DFT results

| Crystal | Space group | System | Functional | Remark | Result |
|---|---|---|---|---|---|
| CuC2N3 | Cmcm | - | r2SCAN+D3(BJ) | doubtful | harmonic average of the effective mass of holes over crystal directions 1.018 m0 |
| rhombohedral Al₇P₄Sb₃ | R3, #146 | - | SG4 | - | harmonic average of the effective mass of holes over crystal directions 0.296 m0 |
| monoclinic C₆H₁₄N₈NiO₂ | P2₁/c, #14 | - | mTASK | doubtful | harmonic average of the effective mass of holes over crystal directions 8.691 m0 |
| orthorhombic perovskite strontium stannate | Pnma, #62 | strained +5.4% in shear between [001] and [010] | DFT (PBEsol) | - | harmonic average of the effective mass of holes over crystal directions 1.849 m0; energy relative to the unstrained structure 9.590 meV per atom; tangential stress 4.274 GPa |
| 4H-GeC | P63mc | -3% uniaxial strain along [0001] | DFT (r2SCAN) | - | harmonic average of the effective mass of holes over crystal directions 0.375 m0; energy relative to the unstrained structure 16.25 meV per atom; longitudinal stress in uniaxial tension (+) or compression (−) -14.80 GPa |
| monoclinic Ba₂Cu₂Cd₂O₅ | C2/m, #12 | - | DFT (PBEsol) | - | harmonic average of the effective mass of holes over crystal directions 3.069 m0; Voigt–Reuss–Hill shear modulus 29.71 GPa; Hill Young's modulus E_H 80.05 GPa; Poisson's ratio (Hill) 0.347; polycrystalline longitudinal elastic wave velocity v_l 4.209 km/s |
| cubic STO | - | strained +4.5% in shear between [001] and [110] | LAK | - | harmonic average of the effective mass of holes over crystal directions 1.206 m0; median optical transition energy 6.412 eV; energy relative to the unstrained structure 9.426 meV per atom; tangential stress 5.479 GPa |
| monoclinic C₄HN₅ | P2₁/c, #14 | +1.5% uniaxial deformation along [100], cell otherwise fixed | r2SCAN+D3(BJ)-ATM | - | harmonic average of the effective mass of holes over crystal directions 6.284 m0; energy relative to the unstrained structure 0.165 meV per atom; longitudinal stress in uniaxial tension (+) or compression (−) 0.290 GPa |
| orthorhombic MgNiO₂ | Pmmm, #47 | - | hybrid DFT (HSE06) | doubtful | harmonic average of the effective mass of holes over crystal directions 1.076 m0 |
| rhombohedral CClN | R3m, #160 | - | r2SCAN+D4 | - | harmonic average of the effective mass of holes over crystal directions 1.781 m0 |
| monoclinic C₈H₆N₂S₆ | P2₁/c, #14 | - | DFT (LDA) | - | harmonic average of the effective mass of holes over crystal directions 1.058 m0 |
| monoclinic C₁₆F₈I₂ | P2₁/c, #14 | - | DFT (LDA) | - | harmonic average of the effective mass of holes over crystal directions 4.963 m0 |
| triclinic C₆H₂B₂Cl₂Se₄ | P-1, #2 | at 2 gigapascals | DFT (LDA) | doubtful | harmonic average of the effective mass of holes over crystal directions 2.044 m0 |
| triclinic C₁₈H₁₄O₂Se₂ | P-1, #2 | +1.5% equibiaxial strain in (010), other strain components zero | rVV10 | doubtful | harmonic average of the effective mass of holes over crystal directions 1.593 m0 |
| triclinic SnC₂N₂Se₂ | P-1, #2 | - | r2SCAN+rVV10 | - | harmonic average of the effective mass of holes over crystal directions 0.640 m0 |
| monoclinic germanium(IV) sulfide | P2₁/c, #14 | - | rev-vdW-DF2 | - | harmonic average of the effective mass of holes over crystal directions 0.704 m0 |
| rhombohedral ordered Hg₀.₄Zn₀.₆S | R3m, #160 | - | mBEEF | - | harmonic average of the effective mass of holes over crystal directions 0.420 m0 |
| rhombohedral NaScTi₂O₆ | R3, #146 | - | TASK | doubtful | harmonic average of the effective mass of holes over crystal directions 2.810 m0 |
| monoclinic K₂PdMg₂Cl₈ | C2/m, #12 | - | DFT (r2SCAN) | doubtful | harmonic average of the effective mass of holes over crystal directions 4.162 m0 |
| rhombohedral Al₆Si₅ | R-3c, #167 | - | TPSS | - | harmonic average of the effective mass of holes over crystal directions 0.370 m0 |
| BaSrCaPbSe4 | P1 | - | DFT (r2SCAN) | - | harmonic average of the effective mass of holes over crystal directions 0.634 m0; energy relative to the P2/m ordering -7.701 meV per atom |
| rhombohedral FrK₂Cu₃Sb₂ | R-3m, #166 | - | DFT (r2SCAN) | - | harmonic average of the effective mass of holes over crystal directions 0.604 m0 |
| tetragonal RbKTiCl₆ | I-4, #82 | constrained to the RbKZrCl₆ lattice | DFT (PBEsol) | doubtful | harmonic average of the effective mass of holes over crystal directions 3.434 m0 |
| orthorhombic BaZn₂O₃ | Immm, #71 | - | DFT (r2SCAN) | - | harmonic average of the effective mass of holes over crystal directions 0.940 m0 |
| rhombohedral CB₄Cl₆O | R3m, #160 | strained +4.5% in shear between [11-20] and [0001] | GLLB-SC | doubtful | harmonic average of the effective mass of holes over crystal directions 5.156 m0 |
| triclinic C₁₆H₁₂N₂O₈PtS₄ | P-1, #2 | - | r2SCAN+rVV10 | doubtful | harmonic average of the effective mass of holes over crystal directions 8.892 m0 |
| MgZnSn2P4O16 | C2/m | - | DFT (r2SCAN) | - | harmonic average of the effective mass of holes over crystal directions 1.973 m0 |
| ethylene glycol (C₂H₆O₂) | - | - | rVV10 | - | harmonic average of the effective mass of holes over crystal directions 4.403 m0 |
| chalcopyrite CuBSe₂ | - | under biaxial strain of +0.5% in the (100) plane | DFT (PBEsol) | - | harmonic average of the effective mass of holes over crystal directions 0.335 m0; median optical transition energy 4.463 eV; energy relative to the unstrained structure 0.353 meV per atom; average in-plane normal stress (+ tensile, − compressive) 0.714 GPa |
| Mg2AgAlTe4 | I-42m | -0.5% biaxial strain in the (100) plane | vdW-DF-cx | - | harmonic average of the effective mass of holes over crystal directions 0.421 m0 |
| tetragonal calcium titanium oxide | P4mm, #99 | - | DFT (PBEsol) | doubtful | harmonic average of the effective mass of holes over crystal directions 1.373 m0 |
| tetragonal LuScH₄F₂ | I4/mmm, #139 | constrained to the LuAlH₄F₂ lattice | DFT (PBEsol) | - | harmonic average of the effective mass of holes over crystal directions 0.510 m0 |